Calculated properties

Within r2SCAN+rVV10, C$_{18}$H$_{16}$FeNO$_{3}$Re [P-1, No. 2] is found to have an E$_{f}$ of -0.1 eV/atom.
Within r2SCAN, Y$_{2}$RhAl$_{8}$ [P4/mmm, No. 123] is found to have an E$_{f}$ of -0.6 eV/atom.
RaLaMgRuO$_{6}$ [I-4, No. 82] was studied in r2SCAN, where its E$_{f}$ equals -2.6 eV/atom.
Within r2SCAN+rVV10, KAgZrSe3 [P21/m] is found to have an E$_{f}$ of -1.3 eV/atom.
Co$_{7}$Ir [Fm-3m, No. 225] was studied in r2SCAN, where its E$_{f}$ equals 0.0 eV/atom.
Within r2SCAN+rVV10, C$_{12}$H$_{13}$N$_{5}$O$_{2}$S [P-1, No. 2] is found to have an E$_{f}$ of -0.2 eV/atom.
Mg$_{2}$AuGa$_{2}$ [C2/m, No. 12] was studied in r2SCAN, where its E$_{f}$ equals -0.3 eV/atom.
Ba3Ti4O9 [C2] was studied in r2SCAN+U, where its E$_{f}$ equals -3.1 eV/atom.
Within r2SCAN+U, Cu$_{2}$NiF$_{5}$ [Cmcm, No. 63] is found to have an E$_{f}$ of -1.8 eV/atom.
Within r2SCAN, Cs$_{2}$Tl$_{3}$F$_{5}$ [C2/m, No. 12] is found to have an E$_{f}$ of -2.2 eV/atom.
Ba$_{2}$AlTe$_{4}$ [P2$_{1}$/m, No. 11] was studied in r2SCAN+rVV10, where its E$_{f}$ equals -1.4 eV/atom.
Within r2SCAN, La2Cu4Zn5 [Fmmm] is found to have an E$_{f}$ of -0.3 eV/atom.
CaAu2In5 [Immm] was studied in r2SCAN, where its E$_{f}$ equals -0.4 eV/atom.
Within r2SCAN+rVV10, C$_{5}$H$_{11}$CuNO$_{7}$S [P2$_{1}$, No. 4] is found to have an E$_{f}$ of -0.7 eV/atom.
Within r2SCAN, Mg$_{4}$GaSi$_{3}$ [Pmm2, No. 25] is found to have an E$_{f}$ of -0.1 eV/atom.
Within r2SCAN, Mg$_{2}$Ir$_{5}$GaB$_{2}$ [P4/mbm, No. 127] is found to have an E$_{f}$ of -0.6 eV/atom.